formula	symmetry	system	theory	remark	surface energy [J/m2]
Ca2Ni3CuSi2	P3m1	(11-20) surface, 9.9 Å film	r²SCAN	-	1.51
SrPdTe (strontium palladium telluride)	P-6m2	(11-20)-oriented surface, slab thickness = 9.2 Å	GGA-PBEsol	-	0.76
MgZrNi2 intermetallic	Amm2	(010)-oriented surface, slab thickness = 10.1 Å	HSE	doubtful: it includes the strain energy of another functional's geometry	1.69
Ni2AuSn4 intermetallic	R-3m	(11-20)-oriented surface, slab thickness = 8.4 Å	SevenNet-0 (machine-learned potential)	-	0.58